Within MACE-MPA-0 (machine-learned potential), Ni4Sn3Si (space group Pm) (+3% biaxial strain in the (010) plane) is found to have a cell volume per atom of 15.9 Å^3/atom.
Ge3SiO8 (space group R-3) (+1.6% uniaxial strain along [1-100]) was studied in GGA-PBEsol, where its orientationally averaged effective hole mass (harmonic average) equals 0.818 m₀, its strain energy equals 2.710 meV atom⁻¹ and its uniaxial tensile stress (negative in compression) equals 6.869 GPa.